crystal; symmetry; case; functional; remark; result
FeTa2O6; C2/m; -; MS0; -; calculated band-gap energy 1.53 eV
monoclinic Ti4TaRu intermetallic; C2/m; (0 1 0)-oriented surface, 8.9 Å film; vdW-DF3-opt1; -; electronic density of states near the Fermi level (within about 0.2 eV) 1.335 states/eV per atom
trigonal lithium lanthanum arsenide (Li3LaAs2); P-3m1; (10-10)-oriented surface, 18.7 Å film; LDA; -; calculated band-gap energy 0.28 eV
orthorhombic Hg1 I1 N1 O3; Pnma; nanosheet, 1 layer; HSE06+D3; -; calculated band-gap energy 4.11 eV
Hf1 S1 Se3 Ti1; -; neutral Ti-on-Hf antisite in a sheet, 36-atom cell, from the pure elements; HSE06; doubtful: it includes the strain energy of another functional's geometry; formation energy E_f 0.73 eV
monoclinic Al6 As2 P3 Sb1; Cm; neutral As-on-P antisite (site 2 of 3), 72-atom cell, from the pure elements; AM05; doubtful: it includes the strain energy of another functional's geometry; formation energy E_f 0.18 eV
rhombohedral yttrium rhodium hydride (YRhH6); R-3m; Sr substituting for Y, 1 in 8; r²SCAN+D3(BJ); -; substitutional energy 1.89 eV
monoclinic tin germanide (SnGe5); P21/m; (0 1 0)-oriented surface, 4.1 Å film, hydrogen-capped; vdW-DF-cx; -; EA 3.01 eV
cubic lithium bismuth oxide (Li3BiO4); I-43m; -; HSE06; -; "lattice parameter a 8.662 Å; density ρ 6.006 g cm⁻³; mean distance to the closest neighbouring atom 2.002 Å; mean separation ⟨d⟩ between bismuth and its 6 closest neighbors 2.111 Å"
Rh4LiSn7; P1; middle pair; BLYP; -; electronic density of states near the Fermi level (within about 0.4 eV) 0.450 states/eV per atom
AgCoCl3; Cmc21; -; rVV10; "not the ground state; doubtful: two programs disagree under rVV10"; electron effective mass m* 3.42 m0
monoclinic indium gallium copper oxide (InGaCuO4); Cm; -; PBEsol; -; volume 11.6 Å³ per atom